Simulation summary

Compound	Case	Theory	ECN of Tb	Mean Tb bond length [Å]	ECN of Hf	Mean Hf bond length [Å]	ECN of Zr	Mean Zr bond length [Å]
monoclinic P21/c Hf0.5Zr0.5O2 with 18.8% cation-site Tb doping and 4.69% of O sites vacant for charge compensation	stress-free, Hf13Zr13Tb6O61 SQS supercell, one configuration	r2SCAN+rVV10	6.6	2.300	6.6	2.127	6.2	2.122